Computed values

We ran DD-r2SCAN on N at an interstitial site (N_i) in HfO4Zr (Pc, no. 7) (total magnetization (μB): 1 for q = 0, 0 for q = -1) (remark: such values missed their lab check) and found that its vertical emission energy if radiative (electron capture at charge 0) is 1.53 eV and its vertical photoionization energy (electron release from charge -1) is 5.08 eV.

When an O atom (bonded to 1 In and 3 Zn; 1.97 Å from the defect) at interstitial H (charge +1; as a hydroxyl; nearest metals Zn at 2.4 Å, In at 2.5 Å, In at 2.6 Å, In at 2.7 Å and Zn at 2.8 Å) in amorphous ternary oxide containing indium and zinc in a mole ratio of 2 to 1 is calculated with LAK on r2SCAN geometries (remark: such values missed their lab check; a learned potential made the glass), the quadrupole coupling C_Q of ¹⁷O is -2.04 MHz.

We ran rev-vdW-DF2//r2SCAN+rVV10 on the reaction Zn(CH3)2(g) → ZnCH3* + CH3* (dissociative adsorption; ZnCH3 goes to the Sb atom and CH3 to the Al atom) at two bonded surface atoms (bare Al and bare Sb) on clean AlSb(110) surface (1.61 nm² surface cell) (remark: not checked against measurements) and found that its adsorption energy before reaction (negative if bound) is -0.69 eV and its reaction energy (from the separated reactants to the product) is -1.29 eV.

We ran DFT-PBEsol on the band of the C-C stretch of CH bonded to two C and Ru (mixed with the skeletal bend at Ru bonded to two C and 9 Ru; the 2nd highest in wavenumber of 3 such; one mode per cell) at the reacting site before the step C5H5* → C5H4* + H* (earlier: Cp is adsorbed alone) on pristine Ru(0001) slab (cell area 1.0 nm²) (remark: such values missed their lab check in r2SCAN+rVV10) and found that its harmonic wavenumber is 983 cm-1.

When the CH3OH* → CH3* + OH* step on acac-precovered Mo(321) (1.8 acac nm⁻²) (1.67 nm² cell, acac: acetylacetonate) is calculated with r2SCAN+rVV10//rev-vdW-DF2 (remark: the same calculation in rev-vdW-DF2 missed its lab check on clean surfaces' barriers; the layer has a lower arrangement that the search missed; the program warned about an electronic state), the activation barrier from the adsorbed reactant is 0.82 eV and the reverse activation barrier from the separately adsorbed products is 3.29 eV.

We ran ωB97X-D3(BJ) on gas-phase ligand exchange between SiHCl2CH3 and Al(CH3)3 to form SiHCl(CH3)2 and Al(CH3)2Cl and found that its Si-C distance (new bond in the first product) is 1.86 Å, its Si-C Mayer bond order (new bond in the first product) is 1.13, its Hirshfeld charge on the Si in the first product is 0.37 e, its Al-Cl distance (new bond in the second product) is 2.11 Å, its Al-Cl Mayer bond order (new bond in the second product) is 1.14 and its Hirshfeld charge on the Al in the second product is 0.58 e.

When m-ZrO2 (space group P21/c) with substitutional Al at 6.25% of cation sites and Cl at 3.12% of anion sites (zero stress, one Zr30Al2O62Cl2 special quasirandom structure (SQS)) is calculated with DFT (LDA) (remark: not checked against measurements), the shortest edge of the pseudocubic cell is 5.098 Å, the middle edge of the pseudocubic cell is 5.165 Å and the longest edge of the pseudocubic cell is 5.280 Å.

When V_O near the Al2O3/Si(001) interface (6.7 Å into the amorphous Al2O3 from interface 2, the lower (001) face of Si against Al2O3, at a site bonded to 3 Al, Fermi level at the VBM of Si, against O2 molecules) is calculated with DFT-r2SCAN (remark: one site in one model; not checked against measurements), the formation energy (charge +1) is 5.81 eV and the formation energy (charge 0) is 6.58 eV.